First-principles data

MACE-MPA-0 (machine-learned potential) predicts that CeTh₂O₆ (space group Immm, #71) (+0.8% uniaxial strain along [001]) has a volume of 14.4 Å³ per atom.